First-principles data

ωB97M-V//ωB97X-D3(BJ) predicts that gaseous Zr(OMe)3(NCMe) (name: (acetonitrile)trimethoxozirconium) (remark: not checked against measurements) has an adiabatic IE of 4.58 eV.

HSE06 hybrid DFT predicts that interstitial W in cubic Sc2O3 (Ia-3) (with the pure elements as reservoirs) (remark: a lower state may be missing; a hybrid suits this metal reservoir poorly; not checked against measurements) has an energy of defect formation with the Fermi level at the gap centre of 4.67 eV, a lowest-formation-energy charge state at midgap of 3 e, an energy of formation for net charge +5 with the electron chemical potential at the VBM of -8.21 eV, an energy of formation for net charge +4 with the electron chemical potential at the VBM of -6.25 eV, an energy of formation for net charge +3 with the electron chemical potential at the VBM of -3.90 eV and an energy of formation for net charge +2 with the electron chemical potential at the VBM of -0.83 eV.